Compound & Space group & System & observed & Theory & E$_f$ [eV/atom] \\
\hline
NiCo3As3S5 & R3 & - & - & r²SCAN & -0.42 \\
orthorhombic Rb$_2$TiO$_3$ & Cmcm, orthorhombic & without spin polarization & - & r2SCAN+rVV10 & -2.69 \\
Pd7Te & Fm-3m & - & - & PBEsol & -0.14 \\
Zr$_2$CSe MAX phase & - & - & - & PBEsol & -1.32 \\
triclinic Ge$_5$Si$_{11}$ & P1, triclinic & - & - & r2SCANh & 0.01 \\
rhombohedral Na$_2$LaIO$_6$ & R$\bar{3}$, rhombohedral & - & - & HSE06 & -1.65 \\
orthorhombic Sr$_3$As$_4$ & Fdd2, orthorhombic & - & - & r2SCAN+rVV10 & -1.16 \\
tetragonal AgCuHgSnSe$_4$ & I$\bar{4}$, tetragonal & - & - & r2SCAN+rVV10 & -0.30 \\
orthorhombic BaAu$_2$GeSe$_4$ & C222$_1$, orthorhombic & - & - & r2SCAN+rVV10 & -0.79 \\
Ba2PrGaS5 & #46 & - & - & r²SCAN & -2.02 \\
Bi14Te13S8 & R3 & - & - & r2SCAN+rVV10 & -0.34 \\
monoclinic Li$_6$Ba$_2$Mg & C2/m, monoclinic & - & - & r2SCAN+rVV10 & 0.01 \\
orthorhombic Sm$_2$Ta$_3$O$_8$S$_2$ & Pnnm, orthorhombic & - & - & r²SCAN & -3.07 \\
La2Si3O9 & P63/m & - & - & r2SCAN0 & -3.43 \\
hexagonal Zr$_5$Sn$_3$Se & P6$_3$/mcm, hexagonal & - & - & r²SCAN & -0.89 \\
orthorhombic Ca$_{23}$CdZr$_4$O$_{32}$ & Cmmm, orthorhombic & - & - & r2SCAN0 & -3.28 \\
Mo2OsB2 & Pnnm & - & - & r²SCAN & -0.37 \\
Sr15Ni16TaO48 & P1 & - & - & r2SCAN+U & -1.87 \\
Hg$_2$Ta$_2$O$_7$ pyrochlore & - & - & - & HSE06 & -2.00 \\
Ca3CuSi2 & Pnma & - & - & r2SCAN+rVV10 & -0.45 \\
orthorhombic NiCr$_2$O$_4$ & Imma, orthorhombic & - & NiCr2O4 (phase not stated): formation enthalpy -1392 kJ/mol (298 K) & r2SCAN+U & -2.03 \\
orthorhombic La$_2$Rh$_4$Zn$_3$ & Cmce, orthorhombic & - & - & r²SCAN & -0.64 \\
alluaudite NaMnFe$_2$(PO$_4$)$_3$ & - & - & - & r2SCAN+U & -2.33 \\
Hf$_2$InC MAX phase & - & - & - & r²SCAN & -0.82 \\
Y6Zn23 & Fm-3m & - & - & r²SCAN & -0.36 \\
monoclinic Tl$_5$Ag$_4$Te$_4$ & C2/m, monoclinic & - & - & r2SCAN+rVV10 & -0.17 \\
tetragonal Co$_3$Pt$_7$ & P4/mmm, tetragonal & - & - & r2SCAN+rVV10 & -0.13 \\
double perovskite Sr2AlTaO6 & Fm-3m & - & - & HSE06 & -3.17 \\
BaCa26(O2)27 & I4/mmm & - & - & r²SCAN & -2.07 \\
Ca4Au3Bi & I4/mmm & - & - & r2SCAN+rVV10 & -0.83 \\
Zn3O(SO4)2 & P21/m & - & Zn3O(SO4)2 (phase not stated): formation enthalpy -2320.4 kJ/mol (298 K) & r²SCAN & -1.57 \\
Ag2HgSnSeS3 & Cm & - & - & HSEsol & -0.32 \\